DFT results

Within r²SCAN, Er₂S₃ [Pnma, orthorhombic] is found to have a crystallographic density Dx of 6.86 g/cm^3 and an E_hull (compound itself excluded from the hull) of 22 meV atom⁻¹. In experiments on Er2S3 (monoclinic, P21/m), the density is 6.21 g/cm³ (theoretical density). GeSi7 [I-42m] was studied in r2SCAN+rVV10, where its crystallographic density Dx equals 2.75 g/cm^3 and its E_coh per atom equals 4.72 eV atom⁻¹. Within r2SCAN+rVV10, ordered CdSe₀.₅S₀.₅ [R3̄m, rhombohedral] is found to have a crystallographic density Dx of 6.55 g/cm^3, an E_hull (compound itself excluded from the hull) of 57 meV atom⁻¹ and an E_coh per atom of 2.81 eV atom⁻¹. Within r²SCAN, Sr4SnSi3N8 [P1] is found to have a crystallographic density Dx of 4.61 g/cm^3, an E_hull (compound itself excluded from the hull) of 51 meV atom⁻¹ and an E_coh per atom of 5.04 eV atom⁻¹. Hf₃InN₂ [P6₃/mmc, hexagonal] was studied in r²SCAN, where its crystallographic density Dx equals 12.53 g/cm^3, its E_hull (compound itself excluded from the hull) equals 27 meV atom⁻¹, its E_coh per atom equals 6.55 eV atom⁻¹ and its N(EF) equals 0.39 per eV per atom. Within r2SCAN+rVV10, Bi₃La₂Ba₂ [P2₁3, cubic] is found to have a crystallographic density Dx of 7.38 g/cm^3, an E_hull (compound itself excluded from the hull) of 76 meV atom⁻¹, an E_coh per atom of 4.08 eV atom⁻¹ and a N(EF) of 0.71 per eV per atom. Within r2SCAN+D4, alpha-VTeO₄ is found to have a crystallographic density Dx of 5.12 g/cm^3 and an E_hull (compound itself excluded from the hull) of 10 meV atom⁻¹. Within r2SCAN+rVV10, CdGe₃Se₄ [R3̄m, rhombohedral] is found to have a crystallographic density Dx of 5.41 g/cm^3 and an E_coh per atom of 3.32 eV atom⁻¹. Ag₅Os₆Re₃Hf₁₂ [Cmmm, orthorhombic] was studied in r²SCAN, where its crystallographic density Dx equals 15.90 g/cm^3, its E_hull (compound itself excluded from the hull) equals 12 meV atom⁻¹, its E_coh per atom equals 6.70 eV atom⁻¹ and its N(EF) equals 0.31 per eV per atom. Within r²SCAN, NbLuSr₂O₆ [P2₁/c, monoclinic] is found to have a crystallographic density Dx of 6.50 g/cm^3, an E_hull (compound itself excluded from the hull) of -47 meV atom⁻¹ and an E_coh per atom of 6.54 eV atom⁻¹. Cd₂MgCaTe₄ [I4̄, tetragonal] was studied in r²SCAN, where its crystallographic density Dx equals 4.48 g/cm^3 and its E_coh per atom equals 2.81 eV atom⁻¹. Within r2SCAN+rVV10, TaHSe₂ [R3m, rhombohedral] is found to have a crystallographic density Dx of 8.31 g/cm^3, an E_hull (compound itself excluded from the hull) of -153 meV atom⁻¹ and an E_coh per atom of 4.88 eV atom⁻¹. Within r2SCAN+rVV10, GeTeSe [I2₁2₁2₁, orthorhombic] is found to have a crystallographic density Dx of 5.03 g/cm^3, an E_hull (compound itself excluded from the hull) of 21 meV atom⁻¹ and an E_coh per atom of 3.24 eV atom⁻¹. When GeTeSe (β) is measured, the density is 5.2 g/cm³ (phase obtained by shock compression). Lu₃La₂Na [P3̄m1, trigonal] was studied in r²SCAN, where its crystallographic density Dx equals 6.91 g/cm^3, its E_hull (compound itself excluded from the hull) equals 83 meV atom⁻¹, its E_coh per atom equals 3.57 eV atom⁻¹ and its N(EF) equals 0.96 per eV per atom. Within r2SCAN+rVV10, Mg₃SeS₂ [Immm, orthorhombic] is found to have a crystallographic density Dx of 3.26 g/cm^3, an E_hull (compound itself excluded from the hull) of 12 meV atom⁻¹ and an E_coh per atom of 3.99 eV atom⁻¹. Within r²SCAN, MgSi₂B₁₂ [Imma, orthorhombic] is found to have a crystallographic density Dx of 2.49 g/cm^3, an E_hull (compound itself excluded from the hull) of 73 meV atom⁻¹ and an E_coh per atom of 5.75 eV atom⁻¹. Within r²SCAN, Rh₆ScSiAs₃ [P6̄m2, hexagonal] is found to have a crystallographic density Dx of 9.29 g/cm^3, an E_hull (compound itself excluded from the hull) of -7 meV atom⁻¹, an E_coh per atom of 5.35 eV atom⁻¹ and a N(EF) of 0.50 per eV per atom. OsWNbTa [F4̄3m, cubic] was studied in r²SCAN, where its crystallographic density Dx equals 16.46 g/cm^3, its E_hull (compound itself excluded from the hull) equals 4 meV atom⁻¹, its E_coh per atom equals 7.90 eV atom⁻¹ and its N(EF) equals 0.25 per eV per atom. Within r²SCAN, Ni₃CoGe₄ [Pm, monoclinic] is found to have a crystallographic density Dx of 8.29 g/cm^3, an E_hull (compound itself excluded from the hull) of 0 meV atom⁻¹, an E_coh per atom of 4.50 eV atom⁻¹ and a N(EF) of 0.30 per eV per atom. Ti₁₈N₁₁ [P3, trigonal] (spin-unpolarized) was studied in r²SCAN, where its crystallographic density Dx equals 5.05 g/cm^3, its E_coh per atom equals 6.27 eV atom⁻¹ and its N(EF) equals 0.474 per eV per atom. Within r2SCAN+rVV10, Ge4SeS3 [P-1] is found to have a crystallographic density Dx of 4.44 g/cm^3, an E_hull (compound itself excluded from the hull) of 27 meV atom⁻¹ and an E_coh per atom of 3.78 eV atom⁻¹. Within r²SCAN, Cs₂C₁₄Te₃ [P1, triclinic] is found to have a crystallographic density Dx of 3.25 g/cm^3, an E_hull (compound itself excluded from the hull) of 43 meV atom⁻¹, an E_coh per atom of 6.24 eV atom⁻¹ and a N(EF) of 0.11 per eV per atom. V₆O₇ [R3̄, rhombohedral] was studied in r²SCAN, where its crystallographic density Dx equals 5.32 g/cm^3 and its E_coh per atom equals 6.11 eV atom⁻¹. Within r²SCAN, Sn₂RhCa [Cmcm, orthorhombic] is found to have a crystallographic density Dx of 7.10 g/cm^3, an E_hull (compound itself excluded from the hull) of -32 meV atom⁻¹, an E_coh per atom of 4.18 eV atom⁻¹ and a N(EF) of 0.35 per eV per atom. Sc₃ZrC₂NHF [R3m, rhombohedral] was studied in r²SCAN, where its crystallographic density Dx equals 4.41 g/cm^3, its E_coh per atom equals 6.15 eV atom⁻¹ and its N(EF) equals 0.045 per eV per atom. Within r2SCAN+U, Mg15V2O18 [C2/m] is found to have a crystallographic density Dx of 3.76 g/cm^3 and an E_hull (compound itself excluded from the hull) of 22 meV atom⁻¹. AlCo₂Pa [Fm3̄m, cubic] was studied in r²SCAN, where its crystallographic density Dx equals 9.78 g/cm^3, its E_hull (compound itself excluded from the hull) equals 105 meV atom⁻¹, its E_coh per atom equals 5.11 eV atom⁻¹ and its N(EF) equals 0.37 per eV per atom. Within r²SCAN, GaO [Pbca, orthorhombic] is found to have a crystallographic density Dx of 4.96 g/cm^3, an E_hull (compound itself excluded from the hull) of -31 meV atom⁻¹ and an E_coh per atom of 4.57 eV atom⁻¹. Within r²SCAN, Mn₃WSi₄ [R3, rhombohedral] is found to have a crystallographic density Dx of 7.44 g/cm^3, an E_hull (compound itself excluded from the hull) of 106 meV atom⁻¹, an E_coh per atom of 4.78 eV atom⁻¹ and a N(EF) of 0.38 per eV per atom. Within r²SCAN, ScAlB₂O₆ [R3̄, rhombohedral] is found to have a crystallographic density Dx of 3.53 g/cm^3, an E_hull (compound itself excluded from the hull) of 2 meV atom⁻¹ and an E_coh per atom of 6.82 eV atom⁻¹. Within r2SCAN+rVV10, CuYCs₂P₂ [P4̄m2, tetragonal] is found to have a crystallographic density Dx of 4.63 g/cm^3, an E_hull (compound itself excluded from the hull) of 132 meV atom⁻¹ and an E_coh per atom of 3.63 eV atom⁻¹. Within r²SCAN, PbLa2ZrO7 [Imma] is found to have a crystallographic density Dx of 7.03 g/cm^3, an E_hull (compound itself excluded from the hull) of 7 meV atom⁻¹ and an E_coh per atom of 6.34 eV atom⁻¹.